Computed values

* ZrO2 (Ccce), neutral Kr interstitial, under +2% of biaxial strain in the (110) plane, 24-atom cell, Zr-rich: GGA-PBEsol formation energy E_f 7.96 eV
* LiI (Fm-3m), (110) surface, 8.4 Å film: HSE06@PBE calculated direct band gap 4.610 eV [experiment: bulk LiI (Fm-3m): band gap 6.0 eV]
* KAgTe(100) slab (P4/nmm), 9.4 Å thick layer: GGA-PBEsol electron affinity χ 2.64 eV
* SnGeO₄(010) slab (P2₁/c), 7.0 Å thick layer: PET-MAD-S 1.6 (machine-learned potential) surface energy 1.24 J m⁻²
* CoNiCu (Imm2): optB88-vdW (remark: doubtful: it includes the strain energy of another functional's geometry) E_f 0.10 eV/atom
* CsRbH₂(112̄0) slab (R3̄m), 11.0 Å thick layer: WC (remark: doubtful: it includes the strain energy of another functional's geometry) surface energy 0.23 J m⁻²
* Zr₂CSn MAX phase: GGA-PBEsol electronic DOS in a window of about ±0.4 eV centered on the Fermi energy 0.374 states/eV per atom
* NbMoW2Se8 (Pmm2): rSCAN electronic DOS in a window of about ±0.4 eV centered on the Fermi energy 0.236 states/eV per atom